Relaxed structures from a DFT study of Na on Zn's site next to Na on Zn's site in ZnS (F-43m)

They can include metastable forms and reference structures, such as a clean host or a free molecule. Learned potentials proposed many of the starting structures, and made any amorphous part.

A periodic cell (Na2S128Zn126, charge -2), relaxed in DD-r2SCAN (18.4% exact exchange):
256
Lattice="-10.7866 10.7866 10.7866 10.7866 -10.7866 10.7866 10.7866 10.7866 -10.7866" pbc="T T T"
S 9.308 9.31 -9.309
Zn 8.071 10.758 -8.072
S 9.431 6.702 -6.703
S 14.832 6.738 -6.74
S 6.702 9.436 -6.703
S 6.745 14.826 -6.746
Zn 5.388 5.39 -5.389
Zn 8.087 8.087 -5.401
Zn 5.375 10.79 -5.375
S 9.443 9.442 -4.056
S 4.05 14.824 -4.051
S 4.05 4.048 -4.05
S 9.44 4.033 -4.034
S 14.826 4.047 -4.045
S 6.742 6.744 -4.043
S 12.139 6.742 -4.047
S 4.032 9.438 -4.032
S 6.742 12.136 -4.043
Zn 5.413 2.724 -2.666
Zn 10.78 2.687 -2.686
Zn 2.693 5.374 -2.693
Zn 8.113 5.415 -2.701
Zn 13.481 5.396 -2.697
Zn 5.392 8.086 -2.697
Zn 10.796 8.103 -2.709
Zn 2.69 10.788 -2.69
Zn 8.095 10.785 -2.706
Zn 5.394 13.486 -2.699
Zn 2.702 16.197 -2.702
S 4.048 6.743 -1.351
S 9.458 6.76 -1.351
S 6.744 9.441 -1.354
S 9.426 1.346 -1.345
S 1.348 4.05 -1.348
S 12.134 4.042 -1.348
S 6.787 4.093 -1.343
S 1.348 9.433 -1.348
S 4.04 12.138 -1.35
S 1.348 14.838 -1.348
S 6.761 14.808 -1.347
S 4.095 17.474 -1.349
S 1.348 19.963 -1.348
S 4.178 1.504 -1.207
Na -0.005 0.034 0.005
Zn 5.389 0.023 0.026
Zn 8.078 2.701 0.007
Zn 13.489 2.687 -0.01
Zn 0.003 5.374 -0.003
Zn 5.421 5.419 0.002
Zn 10.788 5.396 0
Zn 2.696 8.077 0
Zn 8.104 8.103 -0.003
Zn 0.006 10.788 -0.007
Zn 5.385 10.783 -0.009
Zn 2.693 13.495 -0.003
Zn 8.1 13.47 0.003
Zn -0.006 16.197 0.006
Zn 5.413 16.156 0.001
Zn 2.685 18.809 -0.011
Zn 2.753 2.765 0.057
S 14.842 -1.344 1.343
S 12.137 1.34 1.339
S 9.443 4.047 1.349
S 14.829 4.033 1.338
S -1.336 9.438 1.336
S 4.041 9.436 1.345
S 1.346 12.138 1.344
S 6.731 12.129 1.336
S 6.773 1.356 1.387
S 17.534 1.354 1.351
S -1.354 4.048 1.354
S 4.098 4.139 1.402
S 1.345 6.743 1.352
S 12.13 6.742 1.35
S 6.764 6.768 1.353
S 9.444 9.442 1.351
S -1.354 14.824 1.354
S 4.049 14.819 1.353
S 1.348 17.474 1.399
S 1.489 1.504 1.482
Zn 10.79 -2.683 2.682
Zn 16.187 -2.699 2.699
Zn 2.723 0.023 2.693
Zn 8.099 -0.002 2.711
Zn 13.492 -0.001 2.691
Zn 0.03 2.724 2.718
Zn 5.397 2.709 2.701
Zn 10.784 2.683 2.686
Zn 16.188 2.691 2.689
Zn -2.692 5.389 2.692
Zn 2.698 5.419 2.725
Zn 8.093 5.398 2.698
Zn 13.48 5.374 2.681
Zn -0.001 8.086 2.696
Zn 5.396 8.094 2.699
Zn 10.792 8.096 2.713
Zn -2.679 10.79 2.678
Zn 2.687 10.783 2.689
Zn 8.075 10.785 2.688
Zn -0.003 13.486 2.698
Zn 5.392 13.477 2.696
Zn -2.703 16.179 2.702
Zn 2.697 16.156 2.717
Zn -0.021 18.849 2.704
S 9.434 -4.018 4.023
S 14.83 -4.042 4.044
S 1.354 -1.352 4.032
S 6.742 -1.352 4.046
S 12.14 -1.346 4.042
S 14.829 1.35 4.044
S -1.351 1.354 4.039
S 12.133 4.021 4.025
S -1.347 6.744 4.046
S 9.437 6.738 4.043
S 14.838 6.702 4.006
S -4.006 9.436 4.006
S 1.342 9.441 4.048
S 6.74 9.435 4.044
S -1.347 12.136 4.046
S 4.032 12.129 4.035
S 9.399 12.142 4.013
S -4.05 14.826 4.049
S 6.729 14.84 4.033
S 9.45 1.342 4.055
S 4.084 1.356 4.077
S 1.353 4.093 4.091
S 6.753 4.054 4.057
S 4.049 6.768 4.068
S 12.128 9.435 4.058
S 1.349 14.808 4.065
Zn 5.39 -5.389 5.392
Zn 2.69 -2.691 5.377
Zn 8.087 -2.693 5.391
Zn 13.484 -2.7 5.394
Zn 0.005 -0.001 5.362
Zn 5.408 -0.002 5.402
Zn 10.795 -0.003 5.401
Zn -2.69 2.691 5.385
Zn 2.703 2.701 5.382
Zn 8.09 2.691 5.394
Zn 13.485 2.699 5.392
Zn -5.388 5.393 5.388
Zn -0.005 5.415 5.417
Zn 5.394 5.398 5.397
Zn 10.785 5.369 5.373
Zn -2.705 8.087 5.391
Zn 2.693 8.103 5.408
Zn 8.102 8.097 5.406
Zn 13.504 8.062 5.386
Zn -5.376 10.758 5.375
Zn -0.01 10.785 5.399
Zn 5.384 10.785 5.379
Zn 10.76 10.809 5.398
Zn -2.706 13.477 5.401
Zn 2.699 13.47 5.404
Zn 0.002 16.161 5.409
S -6.612 9.31 6.612
S 9.384 -6.648 6.688
S 6.719 -4.018 6.738
S 12.138 -4.043 6.739
S 9.441 -1.351 6.745
S 4.039 -1.345 6.739
S 1.351 1.346 6.73
S 12.136 1.351 6.746
S -1.338 4.033 6.744
S 4.045 4.047 6.747
S 9.433 4.033 6.737
S -4.007 6.702 6.735
S 6.739 6.738 6.74
S 12.135 6.687 6.691
S -1.36 9.442 6.747
S 4.047 9.442 6.748
S 9.44 9.421 6.744
S -4.052 12.141 6.739
S 6.71 12.142 6.703
S 6.751 1.342 6.754
S 1.345 6.76 6.762
S 1.345 12.127 6.751
Zn 10.729 -8.022 8.033
Zn 8.061 -5.368 8.089
Zn 5.378 -2.683 8.094
Zn 10.787 -2.709 8.091
Zn 2.692 0.002 8.081
Zn 8.097 -0.003 8.099
Zn 0.01 2.687 8.084
Zn 5.382 2.683 8.087
Zn 10.79 2.709 8.093
Zn -2.682 5.374 8.093
Zn 2.696 5.396 8.091
Zn 8.069 5.369 8.089
Zn 10.798 8.022 8.102
Zn -5.386 8.063 8.069
Zn -0.013 8.103 8.1
Zn 5.41 8.096 8.096
Na -8.086 10.821 8.085
Zn -2.729 10.786 8.095
Zn 2.705 10.789 8.095
Zn 8.094 10.809 8.064
Zn 5.405 13.487 8.084
S 9.305 -9.283 9.298
S 6.696 -6.693 9.433
S 4.024 -4.026 9.441
S 9.435 -4.043 9.442
S 1.348 -1.34 9.438
S 6.738 -1.346 9.444
S -1.34 1.34 9.436
S 4.036 1.34 9.441
S 9.442 1.351 9.44
S 1.348 4.042 9.438
S 6.721 4.021 9.437
S -1.351 6.742 9.443
S 4.046 6.742 9.434
S 9.387 6.687 9.439
S -4.058 9.435 9.445
S 1.348 9.447 9.438
S 6.754 9.435 9.432
S 4.056 12.133 9.435
Zn 8.069 -8.062 10.757
Zn 5.37 -5.371 10.791
Zn 2.686 -2.684 10.799
Zn 8.09 -2.7 10.788
Zn 0.004 0.002 10.796
Zn 5.387 -0.001 10.796
Zn 2.686 2.687 10.793
Zn 8.088 2.7 10.789
Zn -0.001 5.396 10.785
Zn 5.378 5.374 10.784
Zn -2.714 8.096 10.781
Zn 2.708 8.103 10.777
Zn 8.082 8.062 10.807
Zn -0.01 10.789 10.782
Zn 5.424 10.786 10.782
S 6.74 -4.042 12.133
S 4.04 -1.344 12.146
S 1.345 1.346 12.147
S 6.741 1.35 12.133
S -1.349 4.047 12.13
S 4.034 4.033 12.133
S -4.044 6.738 12.136
S 6.703 6.702 12.141
S 1.351 6.76 12.115
S -6.745 9.421 12.133
S -1.352 9.442 12.129
Zn 5.395 -2.699 13.491
Zn 2.691 -0.001 13.515
Zn -0.007 2.701 13.495
Zn 5.386 2.691 13.492
Zn -2.698 5.398 13.48
Zn 2.7 5.415 13.46
Zn -5.406 8.097 13.471
S 4.047 1.354 14.838
S 1.343 4.093 14.786
Zn -2.701 2.709 16.176
Zn 2.666 2.725 16.159
Zn -0.002 5.419 16.152
S 1.207 1.504 17.395

A periodic cell (Na2S128Zn126), relaxed in r2SCAN:
256
Lattice="-10.7804 10.7804 10.7804 10.7804 -10.7804 10.7804 10.7804 10.7804 -10.7804" pbc="T T T"
Zn 10.733 10.631 -10.619
Zn 8.252 10.604 -8.097
S 9.434 12.118 -6.788
S 12.134 9.422 -6.738
Zn 8.087 8.075 -5.396
Zn 5.434 10.768 -5.369
Zn 8.102 13.449 -5.413
S 6.736 6.741 -4.053
S 12.117 6.746 -4.05
S 4.058 9.438 -4.059
S 9.425 9.44 -4.061
S 6.747 12.144 -4.05
S 9.431 4.024 -4.015
Zn 5.36 2.707 -2.684
Zn 10.795 2.696 -2.675
Zn 16.188 2.753 -2.709
Zn 2.686 5.403 -2.667
Zn 8.075 5.393 -2.694
Zn 13.472 5.4 -2.72
Zn 5.405 8.094 -2.696
Zn 10.771 8.094 -2.704
Zn 2.712 10.774 -2.695
Zn 8.096 10.785 -2.696
Zn 5.397 13.489 -2.692
S 9.432 6.742 -1.354
S 1.359 9.446 -1.352
S 6.752 9.444 -1.355
S 4.06 12.129 -1.359
S 1.364 14.804 -1.363
S 4.024 1.353 -1.338
S 9.436 1.365 -1.332
S 12.157 4.047 -1.338
S 1.412 4.146 -1.261
S 6.727 4.055 -1.345
S 4.066 6.775 -1.347
S 4.031 17.527 -1.347
S 19.573 1 -0.707
Zn 5.373 0.013 -0.009
Zn 2.686 2.741 -0.004
Zn 8.075 2.716 0
Zn 13.498 2.668 -0.017
Zn 5.376 5.404 0.005
Zn 10.781 5.393 -0.013
Zn 0.065 5.468 0.027
Zn 2.728 8.119 0.001
Zn 8.086 8.088 0.001
Zn 0.009 10.781 -0.001
Zn 5.415 10.793 0
Zn 2.705 13.463 -0.006
Zn 0.018 16.133 0.001
Zn 2.674 18.88 -0.005
S 18.086 0.924 0.779
Na 17.854 3.504 1.012
S 14.858 -1.337 1.338
S 1.312 1.343 1.33
S 6.736 1.354 1.332
S 12.135 1.364 1.337
S 9.437 4.058 1.346
S 14.855 4.096 1.297
S 12.111 6.762 1.336
S 9.424 9.44 1.35
S 1.358 12.128 1.349
S 6.753 12.135 1.349
S -1.345 14.806 1.349
S 4.059 14.804 1.333
S 1.395 17.455 1.337
S 4.055 4.053 1.371
S -1.239 4.169 1.406
S 6.741 6.747 1.352
S 1.39 6.83 1.387
S -1.351 9.454 1.354
S 4.073 9.462 1.355
S -1.277 19.936 1.422
Zn 5.381 -2.684 2.684
Zn 2.675 0.009 2.673
Zn 8.085 0.012 2.67
Zn 13.454 -0.013 2.651
Zn 5.391 2.693 2.684
Zn 10.777 2.709 2.688
Zn 0.014 2.753 2.678
Zn 2.697 5.414 2.688
Zn 8.084 5.403 2.698
Zn 13.453 5.449 2.679
Zn -2.513 5.557 2.697
Zn 5.401 8.097 2.704
Zn 10.766 8.102 2.704
Zn 0.032 8.154 2.708
Zn -2.7 10.793 2.704
Zn 2.72 10.798 2.702
Zn 8.094 10.793 2.712
Zn 0.004 13.464 2.699
Zn 5.4 13.474 2.694
Zn -2.697 16.126 2.715
Zn 2.732 16.133 2.702
Zn 0.099 18.704 2.788
Zn 15.753 3.081 3.112
S 4.038 -4.034 4.033
S 9.432 -4.006 4.019
S 6.73 -1.319 4.012
S 12.144 -1.342 4.027
S 17.527 -1.337 4.008
S 9.444 1.348 4.025
S 4.028 1.353 4.022
S 6.752 4.023 4.026
S -3.993 4.096 4.011
S 12.145 4.055 4.029
S 4.052 6.747 4.047
S 1.349 14.813 4.042
S 6.714 14.834 4.03
S 14.791 1.319 4.075
S 1.372 4.06 4.058
S 9.432 6.747 4.054
S -1.301 6.846 4.123
S 6.748 9.439 4.057
S 12.109 9.432 4.053
S 1.366 9.48 4.067
S -1.348 12.133 4.057
S 4.063 12.133 4.057
S 9.423 12.133 4.061
S -4.055 14.803 4.062
S -1.355 17.455 4.086
Zn 5.397 -5.367 5.388
Zn 10.751 -5.377 5.399
Zn 2.705 -2.692 5.393
Zn 8.083 -2.661 5.357
Zn 13.475 -2.703 5.39
Zn -0.002 -0.001 5.37
Zn 5.383 0.017 5.364
Zn 10.78 -0.006 5.373
Zn 2.699 2.696 5.384
Zn 8.09 2.683 5.38
Zn 13.425 2.707 5.441
Zn -5.374 5.449 5.412
Zn 0.024 5.4 5.393
Zn 5.383 5.353 5.353
Zn 10.782 5.399 5.391
Zn 2.692 8.089 5.38
Zn 8.09 8.099 5.411
Zn -2.704 8.156 5.432
Zn 0.007 10.805 5.414
Zn 5.412 10.789 5.41
Zn -2.704 13.466 5.411
Zn 2.701 13.476 5.385
Zn 0.006 16.129 5.423
S 14.805 -6.729 6.747
S 9.346 -6.635 6.673
S 6.698 -3.95 6.695
S 12.134 -4.028 6.732
S 4.018 -1.3 6.719
S 9.437 -1.335 6.726
S 6.736 1.347 6.727
S 12.12 1.334 6.746
S 1.327 1.359 6.719
S -1.357 4.047 6.708
S 4.043 4.032 6.736
S 9.448 4.023 6.721
S 14.836 4.055 6.721
S 1.355 6.746 6.749
S 6.748 6.675 6.69
S 12.125 6.746 6.74
S 4.042 9.422 6.731
S 4.027 14.84 6.713
S -4.032 6.762 6.754
S -6.748 9.432 6.756
S -1.338 9.47 6.775
S 9.417 9.461 6.784
S -4.059 12.132 6.756
S 1.366 12.139 6.758
S 6.755 12.124 6.773
Zn 8.058 -5.312 8.02
Zn 5.297 7.924 7.986
Zn 10.785 -2.692 8.081
Zn 5.377 -2.627 8.053
Zn 2.671 0.025 8.078
Zn 8.086 0.001 8.076
Zn -0.021 2.696 8.071
Zn 5.386 2.683 8.081
Zn 10.773 2.685 8.093
Zn 2.662 5.348 8.079
Zn -2.683 5.393 8.084
Zn 8.084 5.352 8.067
Zn 13.475 5.4 8.084
Zn -5.4 8.102 8.1
Zn 0.008 8.094 8.095
Zn 10.769 8.086 8.097
Zn 7.923 10.631 8.132
Zn -2.706 10.806 8.108
Zn 2.715 10.78 8.086
Na 10.353 -8.177 8.512
S 6.679 -6.612 9.324
S 9.439 -4.016 9.427
S 3.962 -3.934 9.386
S 1.31 -1.311 9.423
S 6.731 -1.326 9.436
S 9.429 1.344 9.436
S -1.363 1.365 9.43
S 4.028 1.352 9.433
S 1.319 4.024 9.435
S 6.736 4.026 9.43
S -4.041 4.058 9.428
S -1.342 6.742 9.433
S 3.999 6.674 9.44
S 9.454 6.676 9.412
S 6.663 9.156 9.362
S -4.045 9.44 9.441
S 1.365 9.44 9.44
S 12.082 9.461 9.448
S 4.092 12.118 9.431
Zn 5.388 -5.224 10.598
Zn 5.402 10.604 10.613
Zn 8.105 -2.677 10.76
Zn 2.653 -2.624 10.789
Zn -0.023 0.025 10.791
Zn 5.381 0.013 10.785
Zn -2.695 2.716 10.79
Zn 2.674 2.685 10.789
Zn 8.078 2.683 10.787
Zn 5.37 5.346 10.782
Zn -5.394 5.403 10.781
Zn -0.001 5.393 10.79
Zn 8.086 7.953 10.78
Zn -2.697 8.088 10.78
Zn 2.701 8.075 10.778
Zn 0 10.785 10.77
S 6.745 -4.029 12.121
S 4.031 -1.327 12.142
S 1.329 1.351 12.144
S 6.724 1.353 12.141
S 4.023 4.023 12.14
S -1.35 4.055 12.139
S -4.047 6.747 12.124
S 1.357 6.741 12.13
S 6.718 6.675 12.148
S -6.752 9.439 12.117
S -1.341 9.444 12.113
Zn 5.397 -2.674 13.468
Zn 2.679 0.016 13.504
Zn -0.011 2.707 13.506
Zn 5.365 2.682 13.501
Zn -2.701 5.404 13.489
Zn 2.683 5.375 13.492
Zn 0 8.094 13.46
Zn 5.394 8.056 13.472
S 4.046 -4.029 14.82
S 6.724 -1.327 14.835
S 1.338 4.052 14.841
S 4.044 6.736 14.821
S 4.012 1.361 14.854
Zn 2.687 -2.673 16.178
Zn 0.024 0.04 16.206
Zn 5.362 0.016 16.187
Zn -2.692 2.741 16.179
Zn 2.623 2.676 16.242
Zn 5.373 5.375 16.183
S 1.295 1.354 17.571
Zn 2.659 0.04 18.842

A periodic cell (Na2S128Zn126, charge -2), relaxed in r2SCAN:
256
Lattice="-10.7804 10.7804 10.7804 10.7804 -10.7804 10.7804 10.7804 10.7804 -10.7804" pbc="T T T"
S 9.302 9.302 -9.302
Zn 8.066 10.75 -8.066
S 9.426 6.698 -6.698
S 14.823 6.735 -6.737
S 6.698 9.43 -6.698
S 6.742 14.816 -6.743
Zn 5.384 5.386 -5.385
Zn 8.082 8.082 -5.397
Zn 5.371 10.783 -5.371
S 9.438 9.437 -4.054
S 9.434 4.03 -4.031
S 14.817 4.045 -4.044
S 6.738 6.74 -4.041
S 12.132 6.738 -4.045
S 4.029 9.432 -4.03
S 6.738 12.129 -4.041
S 4.048 14.816 -4.049
Zn 5.411 2.724 -2.664
Zn 10.774 2.685 -2.684
Zn 2.691 5.371 -2.691
Zn 8.109 5.413 -2.699
Zn 13.473 5.393 -2.695
Zn 5.389 8.081 -2.695
Zn 10.79 8.098 -2.707
Zn 2.688 10.782 -2.688
Zn 8.091 10.779 -2.705
Zn 5.392 13.478 -2.698
Zn 2.701 16.187 -2.701
S 4.045 6.739 -1.35
S 9.453 6.757 -1.35
S 6.741 9.435 -1.353
S 9.42 1.345 -1.344
S 1.347 4.046 -1.347
S 12.128 4.04 -1.347
S 6.783 4.091 -1.342
S 1.347 9.427 -1.347
S 4.038 12.131 -1.35
S 1.347 14.83 -1.347
S 6.757 14.799 -1.347
S 4.093 17.464 -1.348
S 1.347 19.951 -1.347
S 4.176 1.505 -1.204
Na -0.007 0.036 0.007
Zn 5.387 0.023 0.028
Zn 8.073 2.7 0.007
Zn 13.481 2.685 -0.011
Zn 0.003 5.371 -0.004
Zn 5.419 5.417 0.002
Zn 10.782 5.393 0
Zn 2.694 8.073 0
Zn 8.1 8.099 -0.003
Zn 0.006 10.782 -0.007
Zn 5.382 10.777 -0.009
Zn 2.691 13.487 -0.004
Zn 8.096 13.462 0.002
Zn 5.41 16.146 0
Zn -0.007 16.187 0.006
Zn 2.683 18.796 -0.011
Zn 2.754 2.767 0.059
S 14.834 -1.344 1.343
S 12.13 1.339 1.338
S 17.525 1.353 1.35
S 9.438 4.045 1.349
S 14.821 4.03 1.336
S 12.124 6.738 1.35
S -1.335 9.432 1.335
S 4.039 9.43 1.344
S 1.345 12.131 1.343
S 6.727 12.122 1.335
S 6.769 1.355 1.387
S -1.352 4.044 1.352
S 4.097 4.139 1.403
S 1.344 6.739 1.351
S 6.761 6.765 1.352
S 9.439 9.437 1.351
S -1.354 14.816 1.354
S 4.047 14.811 1.352
S 1.347 17.464 1.398
S 1.49 1.505 1.482
Zn 10.783 -2.681 2.68
Zn 16.177 -2.698 2.698
Zn 2.723 0.023 2.692
Zn 8.095 -0.001 2.711
Zn 13.485 -0.002 2.689
Zn 0.031 2.724 2.717
Zn 5.395 2.708 2.7
Zn 10.778 2.682 2.684
Zn 16.179 2.688 2.687
Zn -2.69 5.386 2.69
Zn 2.697 5.417 2.725
Zn 8.089 5.395 2.697
Zn 13.473 5.37 2.679
Zn -0.001 8.081 2.694
Zn 5.393 8.09 2.698
Zn 10.786 8.091 2.712
Zn -2.677 10.783 2.676
Zn 2.685 10.777 2.688
Zn 8.07 10.779 2.686
Zn -0.003 13.478 2.697
Zn 5.388 13.47 2.694
Zn 2.695 16.146 2.716
Zn -2.702 16.169 2.702
Zn -0.022 18.836 2.704
S 9.428 -4.015 4.019
S 14.821 -4.041 4.042
S 1.353 -1.351 4.029
S 6.738 -1.351 4.043
S 12.133 -1.345 4.04
S 14.821 1.348 4.042
S -1.35 1.353 4.035
S 12.127 4.019 4.023
S -1.346 6.74 4.043
S 9.432 6.735 4.042
S 14.829 6.698 4.004
S -4.004 9.43 4.003
S 1.341 9.435 4.046
S 6.737 9.43 4.042
S -1.347 12.129 4.044
S 4.03 12.122 4.032
S 9.393 12.136 4.011
S -4.048 14.816 4.048
S 6.724 14.833 4.03
S 9.445 1.342 4.053
S 4.082 1.355 4.075
S 1.353 4.091 4.089
S 6.75 4.052 4.056
S 4.047 6.765 4.066
S 12.121 9.43 4.057
S 1.348 14.799 4.063
Zn 5.386 -5.385 5.388
Zn 2.688 -2.689 5.373
Zn 8.082 -2.691 5.387
Zn 13.475 -2.699 5.391
Zn 0.005 -0.001 5.358
Zn 5.405 -0.001 5.4
Zn 10.79 -0.003 5.398
Zn -2.688 2.688 5.381
Zn 2.702 2.7 5.379
Zn 8.086 2.689 5.392
Zn 13.478 2.697 5.388
Zn -5.384 5.389 5.384
Zn -0.004 5.413 5.414
Zn 5.392 5.395 5.394
Zn 10.78 5.365 5.37
Zn -2.702 8.082 5.388
Zn 2.691 8.099 5.406
Zn 8.098 8.093 5.403
Zn 13.496 8.056 5.381
Zn -5.372 10.75 5.371
Zn -0.01 10.779 5.396
Zn 5.38 10.779 5.375
Zn 10.752 10.804 5.393
Zn -2.705 13.469 5.398
Zn 2.697 13.462 5.401
Zn 0.002 16.15 5.406
S -6.607 9.302 6.607
S 9.377 -6.642 6.683
S 6.714 -4.015 6.733
S 12.13 -4.042 6.735
S 9.436 -1.35 6.741
S 4.036 -1.344 6.734
S 1.35 1.345 6.726
S 12.13 1.35 6.742
S -1.337 4.03 6.739
S 4.043 4.045 6.743
S 9.428 4.031 6.733
S -4.004 6.698 6.731
S 6.736 6.735 6.737
S 12.128 6.684 6.688
S -1.359 9.437 6.743
S 4.046 9.437 6.744
S 9.436 9.416 6.742
S -4.051 12.133 6.736
S 1.344 12.12 6.747
S 6.705 12.136 6.698
S -6.734 14.825 6.733
S 6.748 1.342 6.75
S 1.344 6.757 6.759
Zn 10.721 -8.014 8.026
Zn 8.055 -5.363 8.083
Zn 5.374 -2.681 8.089
Zn 10.78 -2.708 8.086
Zn 2.69 0.002 8.076
Zn 8.093 -0.003 8.095
Zn 0.01 2.685 8.079
Zn 5.379 2.682 8.083
Zn 10.784 2.707 8.089
Zn -2.679 5.37 8.088
Zn 2.695 5.393 8.087
Zn 8.065 5.365 8.085
Zn 10.792 8.016 8.097
Zn -5.382 8.056 8.064
Zn -0.013 8.098 8.096
Zn 5.407 8.091 8.092
Na -8.079 10.817 8.079
Zn -2.727 10.78 8.091
Zn 2.704 10.783 8.09
Zn 8.088 10.804 8.057
Zn 5.401 13.48 8.078
S 9.298 -9.276 9.29
S 6.692 -6.689 9.428
S 4.021 -4.024 9.436
S 9.429 -4.042 9.436
S 1.347 -1.339 9.433
S 6.734 -1.345 9.439
S -1.339 1.339 9.43
S 4.033 1.34 9.436
S 9.437 1.35 9.435
S 1.347 4.04 9.433
S 6.717 4.019 9.432
S -1.35 6.738 9.437
S 4.044 6.738 9.429
S 9.382 6.684 9.434
S -4.057 9.43 9.439
S 1.347 9.442 9.433
S 6.752 9.43 9.427
S 4.054 12.126 9.43
Zn 8.063 -8.057 10.75
Zn 5.366 -5.368 10.784
Zn 2.684 -2.682 10.793
Zn 8.086 -2.699 10.781
Zn 0.004 0.002 10.79
Zn 5.384 -0.002 10.79
Zn 2.684 2.685 10.787
Zn 8.083 2.697 10.783
Zn -0.001 5.393 10.779
Zn 5.374 5.37 10.778
Zn -2.713 8.091 10.774
Zn 2.707 8.098 10.77
Zn 8.076 8.056 10.802
Zn -0.01 10.783 10.776
Zn 5.422 10.78 10.775
S 6.737 -4.041 12.126
S 4.037 -1.344 12.139
S 1.344 1.345 12.14
S 6.736 1.348 12.127
S -1.349 4.045 12.123
S 4.031 4.03 12.126
S -4.042 6.735 12.129
S 6.698 6.698 12.135
S 1.35 6.757 12.107
S -6.742 9.416 12.124
S -1.352 9.437 12.122
Zn 5.392 -2.698 13.482
Zn 2.689 -0.001 13.507
Zn -0.007 2.7 13.487
Zn 5.382 2.688 13.485
Zn -2.698 5.395 13.472
Zn 2.698 5.413 13.452
Zn -5.404 8.093 13.463
S 4.044 1.353 14.831
S 1.342 4.091 14.777
Zn 2.664 2.724 16.149
Zn -0.003 5.417 16.141
Zn -2.701 2.708 16.166
S 1.204 1.505 17.384
